the reaction MoOCl4(g) + 2 NH3(g) → Mo(s) + N2(g) + 4 HCl(g) + H2O(g); r²SCAN+rVV10//rev-vdW-DF2 (remark: this method missed its lab check, putting depositions too far uphill); electronic energy of reaction 2.68 eV; ΔG_rxn (200 °C, each gas at 1 bar) 0.33 eV; ΔG_rxn (300 °C, each gas at 1 bar) -0.07 eV; ΔG_rxn (400 °C, each gas at 1 bar) -0.47 eV
hydroxylated α-cristobalite SiO2(101) with 4.9 single silanols per nm², reaction O-SiMe3* + N2O → O-SiMe2(OMe)* + N2 (oxidant's insertion; following O-H* + SiMe3(NMe2) → O-SiMe3* + HNMe2; the grafted Si is bonded to one O of the surface), cell cross-section 1.63 nm² parallel to the surface; transition-state theory on ωB97M-V//r²SCAN+rVV10 (remark: not checked against measurements); log10 k_ads→TS (k in s⁻¹) at 300 °C -12.0; log10 k_ads→TS (k in s⁻¹) at 400 °C -8.5